Task: estimate the ωB97M-V/SMD//B3LYP-D4 result for the first transition state in the aqueous oxidation of the Ga-As bond of Ga(OH)2(H2O)-AsH2 (a cluster model of GaAs) by H2O2 (1 further explicit water, etchant at 1 mol/L, multistep oxidation; at this point: Ga-O forms and Ga-O breaks).
Answer: Wiberg bond index of the Ga–As bond to the leaving group 1, charge of the central Ga in Knizia's intrinsic atomic orbital scheme 1.02 e, IAO charge q(As) of the leaving atom -0.08 e and WBI(Ga–O, forming) 0.30